Calculated properties

At the DFT (r2SCAN) level, V_S⁰ (next to 1 Ca and 5 Sr) in ordered Sr₀.₈Ca₀.₂S (space group I4/mmm) (supercell size: 30 atoms, reference: pure elements) shows a defect formation energy of 5.40 eV. At the PBEsol+DMFT level, Bi substituting for Sn (next to 1 S and 5 Se) in VSnS2Se2 (space group Pm) (25% Bi) shows a largest lasting moment of a d shell in the paramagnet of 0.639 μB and a largest instantaneous moment of a d shell of 1.905 μB. At the DFT (PBEsol) level, ordered W₀.₂₅Mo₀.₇₅Ru (space group P-6m2) shows an energy of formation of 0.08 eV per atom. According to HISS, the (11-20) surface of YAgAl4Ge2 (space group R-3m) (6.3 Å film) (remark: doubtful) has a theoretical band gap of 0.28 eV. At the DFT (r2SCAN) level, V_Ni⁰ in AgAl₃Ni (space group R3m) (35-atom supercell) shows a density of states within about 0.4 eV of the Fermi level of 0.468 states/eV per atom. At the DFT (r2SCAN) level, Se_I (site 2 of 3) in Ge₃I₅La₆ (space group P-1) (substituted fraction x = 1/10) shows a substitution energy of 0.00 eV. According to rVV10, NbSeS (space group Cm) has a lattice constant a of 5.955 Å, a lattice constant b of 3.437 Å, a lattice constant c of 12.65 Å, a density of 5.298 g/cm³, a mean distance to the nearest neighbour of 2.571 Å and a mean distance from Se to its 3 nearest neighbours of 2.626 Å. According to hybrid DFT (HSE06), Pd₄Te (space group Fdd2) has a theoretical band gap of 0.00 eV.